Simulation summary

FeIr2Rh (100) surface [I-4m2], 5.6 Å thick film / r2SCAN meta-GGA / total magnetic moment per atom: 1.04 μB per atom
MnNi2Zn (100) surface [I4/mmm], 3.7 Å thick film / WC / total magnetic moment per atom: 1.18 μB per atom
NaNpCO5 (100) surface [Pmn2_1], 4.9 Å thick film / HSEsol / total magnetic moment per atom: 0.25 μB per atom
CaMnAsH (100) surface [P4/nmm], 5.7 Å thick film / DFT-LDA / total magnetic moment per atom: 0.63 μB per atom
beta-RbCrCl3 (100) surface, 18.0 Å thick film / HSE06 hybrid DFT (remark: not the ground state) / total magnetic moment per atom: 0.80 μB per atom
Ti4Mn16AlGa3 [P-43m] / r2SCAN meta-GGA (remark: doubtful: the cells may be in different spin or electronic states, so their differences needn't come from the stated change) / total magnetic moment per atom: 0.55 μB per atom
FeRh2Al8 (001) surface [Immm], 10.7 Å thick film / HSE06 hybrid DFT (remark: not the ground state) / total magnetic moment per atom: 0.10 μB per atom
VCo3 [R-3m], (0001) surface, 19.9 Å film / GGA-PBEsol (remark: doubtful) / total magnetic moment per atom: 0.25 μB per atom